First-principles data

| Compound | Space group | System | Method | Remark | γ_surf [J/m²] | lab value |
|---|---|---|---|---|---|---|
| ordered Ta0.5Nb0.5N (11-20) surface | P-6m2 | 8.9 Å thick | PBEsol | doubtful: it includes the strain energy of another functional's geometry | 3.5 | - |
| SrCaTi2O6 | I-42m | (100) surface, 10.9 Å film | rigid-ion Morse (force field) | - | 1.6 | - |
| La1 Rh1 Si3 (100) surface | I4mm | 6.4 Å thick | MACE-MPA-0 (machine-learned potential) | - | 1.1 | - |
| Pd (111) surface | - | 9.1 Å thick | PET-OMat-S (machine-learned potential) | - | 1.3 | Pd (fcc, Fm-3m): mean surface energy = 2.1 J/m² |